Calculations on Zr6RuSi2 (space group P-62m) with HSE yield an average DOS within approximately ±0.4 eV of the Fermi level of 0.786 states/eV per atom, a G_VRH of 58.09 GPa, a Young's modulus (Voigt–Reuss–Hill average) of 151.8 GPa, a C11 of 212.9 GPa, a C12 of 80.96 GPa and a C13 of 107.5 GPa.

Calculations on the point defect La(Sc) in rock-salt scandium monoselenide (1 out of 16) with r²SCAN+rVV10 yield an average DOS within approximately ±0.4 eV of the Fermi level of 0.636 states/eV per atom.

Calculations on the (100) VCr7 surface (space group I4/mmm) (8.0 Å thin film) with vdW-DF2 (remark: doubtful: it includes the strain energy of another functional's geometry) yield a surface formation energy of 2.67 J m⁻².

With HSE, we obtain for Ba6SiGeO2 (space group I-42m) an atomic volume of 30.8 A^3/atom.